BaMgP2O7 (barium magnesium diphosphate) (P21/c), temperature: 300 K / DFT-r2SCAN / intragrain lattice thermal conductivity along c for a grain size of 100 nm 0.99 W m⁻¹ K⁻¹
amorphous Si89La11 oxynitride with 6% N / r²SCAN+U with HSE06's shift (remark: a learned potential made the glass) / calculated Tauc bandgap E_g 6.205 eV / real part of the refractive index at 633 nm 1.591
Ti3PbO7 (P21/m), titanium-on-lead antisite / r²SCAN with HSE06 band edges (remark: further charges may be stable) / (2+/+) double donor level below the conduction band 0.40 eV
HfZrO4 (Cmmm), W on Zr's site, in the growth that favours it most / r²SCAN with HSE06 band edges (remark: further charges may be stable) / defect formation energy ΔH_D,q (q = +2, E_F = E_V) -5.89 eV / defect formation energy ΔH_D,q (q = +1, E_F = E_V) -2.67 eV / defect formation energy ΔH_D,q (q = 0, E_F = E_V) 1.02 eV / defect formation energy ΔH_D,q (q = -1, E_F = E_V) 5.14 eV
Co2La4Ca3 (C2/m) / DFT-r2SCAN / ħω_p 1.56 eV / Fermi velocity v_F (rms) 2.16 ×10⁵ m/s / ρλ 47.7 ×10⁻¹⁶ Ω m² / minimum unscreened plasma frequency 1.34 eV / max. plasma freq. 1.76 eV / product of bulk resistivity and mean free path (ρ_0λ) along the optimal axis 38.6 ×10⁻¹⁶ Ω m²
InYSe2 (R-3m) / HSE06+SOC / undoped Seebeck coefficient α at 600 K (scattering rate ∝ DOS) 931 μV/K / undoped Seebeck coefficient α at 900 K (scattering rate ∝ DOS) 614 μV/K
AuCs2O2 (I4/mmm) / r²SCAN+rVV10 / unsigned quadrupole coupling constant (QCC) of Au 818 MHz / highest ν_NQR(Au) 436 MHz / principal EFG component V_zz at the O site -11.2 ×10²¹ V/m² / η of the EFG at O 0.12 / unsigned quadrupole coupling constant (QCC) of O 6.91 MHz / highest ν_NQR(O) 2.07 MHz
Ba3NS (C2/c) / r²SCAN+rVV10 / first-neighbor distance r(Ba–N) 2.61 Å / first-neighbor distance r(Ba–S) 3.06 Å
AlVB (Cmcm) / r²SCAN+SOC / magnetic anisotropy energy density 0.056 MJ/m³
PtIrCaGe2 (I-4m2) / DFT-r2SCAN / principal EFG component V_zz at the Ir site -8.80 ×10²¹ V/m² / η of the EFG at Ir 0.00
AuPt2Mg3Sc3 (P-62m) / DFT-r2SCAN / unsigned quadrupole coupling constant (QCC) of Au 181 MHz / highest ν_NQR(Au) 90.7 MHz
Mg4Au2Ga5 (P2/m) / DFT-r2SCAN / principal EFG component V_zz at the Au site 22.8 ×10²¹ V/m² / η of the EFG at Au 0.19 / unsigned quadrupole coupling constant (QCC) of Au 301 MHz / highest ν_NQR(Au) 152 MHz
GeO2 (germanium(IV) oxide) (Ama2), temperature: 600 K / DFT-r2SCAN / lattice thermal conductivity along the a axis within a single 100 nm grain 2.7 W m⁻¹ K⁻¹ / lattice thermal conductivity κ_L of an individual 100 nm crystallite along the b axis 2.3 W m⁻¹ K⁻¹ / intragrain lattice thermal conductivity along c for a grain size of 100 nm 4.5 W m⁻¹ K⁻¹
Al6IrSi2 (P-62m) / DFT-r2SCAN / principal EFG component V_zz at the Ir site 19.2 ×10²¹ V/m² / η of the EFG at Ir 0.00 / unsigned quadrupole coupling constant (QCC) of Ir 380 MHz / highest ν_NQR(Ir) 190 MHz
Gd0.875Sc0.125AlO3 (Pnma), randomly substituted solid solution / DFT-r2SCAN / net magnetic spin moment μ_spin 0.00 μB/atom
Li5TaO5 (C2/m), W on Ta's site, in the growth that favours it most / r²SCAN with HSE06 band edges / midgap formation energy -0.42 eV
C12H8O4N2 (P-1) / r²SCAN+rVV10 shifted to the HSE06 gap / Abbe coefficient 13
AuCa2 (Pnma), gold-197 Mössbauer spectra / DFT-r2SCAN / Au Mössbauer ΔE_Q -0.74 mm/s / principal EFG component V_zz at the Au site -6.95 ×10²¹ V/m² / η of the EFG at Au 0.01
Tl6TeO12 (R-3), p-type conduction / HSE06+SOC (remark: The holes are so heavy that they may hop rather than move in bands, which the calculation assumes) / S at carrier concentration 1e+18 cm⁻³ and T = 300 K 741 μV/K / S at carrier concentration 1e+19 cm⁻³ and T = 300 K 543 μV/K / S at carrier concentration 1e+20 cm⁻³ and T = 300 K 345 μV/K / S at carrier concentration 1e+21 cm⁻³ and T = 300 K 152 μV/K
Nb9O21(PO4) (I-4), Hf on Nb's site, site 8g at 0.11 0.22 -0.01, in the growth that favours it most / r²SCAN with HSE06 band edges (remark: By its imaginary polar vibration the perfect crystal would distort at 0 K, and these numbers are for the undistorted form) / midgap formation energy 0.97 eV
M-yttrium orthoniobate, niobium-site iron, under the most favorable growth conditions for the defect / r²SCAN with HSE06 band edges / defect formation energy ΔH_D,q (q = +1, E_F = E_V) 0.46 eV / defect formation energy ΔH_D,q (q = 0, E_F = E_V) 1.80 eV / defect formation energy ΔH_D,q (q = -1, E_F = E_V) 3.90 eV / defect formation energy ΔH_D,q (q = -2, E_F = E_V) 6.08 eV / defect formation energy ΔH_D,q (q = -3, E_F = E_V) 10.86 eV
Bi4GeTe6S (P-3m1) / HSE06+SOC / relaxation-time-normalized electrical conductivity of the undoped crystal parallel to the c axis at 300 K 0.017 ×10¹⁸ per Ω m s / relaxation-time-normalized electrical conductivity of the undoped crystal parallel to the c axis at 600 K 0.12 ×10¹⁸ per Ω m s / relaxation-time-normalized electrical conductivity of the undoped crystal parallel to the c axis at 900 K 0.37 ×10¹⁸ per Ω m s
Na3Cu2IrO6 (C2/m) / r²SCAN+U / unsigned quadrupole coupling constant (QCC) of Ir 301 MHz / highest ν_NQR(Ir) 159 MHz
SrAuZn2Sn (I4mm) / DFT-r2SCAN / unsigned quadrupole coupling constant (QCC) of Au 50.0 MHz / highest ν_NQR(Au) 25.0 MHz
I4/mmm Bi2O2Se(101) on R-3m SrUO4(01-12) / r²SCAN+rVV10 with HSE06 band edges (remark: this method missed its lab check) / CBO (Bi2O2Se − SrUO4) -0.28 eV
AuCoSe2 (R-3m), gold-197 Mössbauer spectra / DFT-r2SCAN / Au Mössbauer ΔE_Q -4.29 mm/s / principal EFG component V_zz at the Au site -40.4 ×10²¹ V/m² / η of the EFG at Au 0.00
α-V5As3 / r²SCAN+SOC / magnetic anisotropy energy density 0.10 MJ/m³ / E_MAE 0.018 meV per magnetic atom
Pt8Fe2V (C2/m) / DFT-r2SCAN / η of the EFG at Fe 0.74
LaTe2 (lanthanum ditelluride) (Pma2), n-type conduction / r²SCAN+SOC (remark: The undoped crystal's own electrons and holes change the coefficient by 10 μV/K or more up to 10²⁰ per cm³ at 300 K, up to 10²⁰ at 600 K and up to 10²¹ at 900 K, and the second set's often at heavier doping and lower temperature too. Those values, of which some even have their sign reversed, hang on the overlap, and on giving electrons and holes the same relaxation time. r2SCAN can close a real gap. HSE06 gives these bands no gap) / max. power factor/τ (T = 300 K) 12 ×10¹⁰ W/(m K² s)
AgMg2AlTe4 (I-42m) / r²SCAN+rVV10 and r²SCAN / effective mass of the hole polaron 0.87 m₀
SiO2 (100) [P41212]/cubic CdSe (110) / r²SCAN+rVV10 / minimum distance across the interface d_min 2.28 Å / interface dipole potential step ΔV 1.26 eV
In4GeS4 (Pa-3), neutral indium vacancy, 24d site (0.04, 0.56, 0.73), In-rich conditions / DFT-r2SCAN (remark: ends as Ge on In's site beside a vacancy of Ge) / ΔM_net 1 μ_B